## RbAlHf2SO5 (space group Pmmm, #47)
SevenNet-l3i5+D3(BJ) (machine-learned potential) results
remark: doubtful: the cell and its end members may not have kept one structure
E_mix (ref. RbAlHf2O6 and RbAlHf2S6, both P4/mmm): 143.1 meV per atom